Simulation summary

Crystal & Symmetry & Functional & Remark & Ratio of bulk modulus to shear modulus & Longitudinal elastic wave velocity (v_l) [km s⁻¹] & Transverse sound velocity [km s⁻¹] & Average speed of sound [km s⁻¹] & Debye temperature T_D [K] & κ_L,min [W/m-K] \\
\hline
Cr₂TbSi₂ & I4/mmm & DFT (r2SCAN) & metallic, and in good metals electrons carry most of the heat & 1.43 & 5.62 & 3.38 & 3.74 & 433 & 1.0 \\
Bi₂Pd₄Ba₃ & C2/m & r2SCAN+rVV10 & metallic, and in good metals electrons carry most of the heat & 2.86 & 3.12 & 1.52 & 1.71 & 168 & 0.37 \\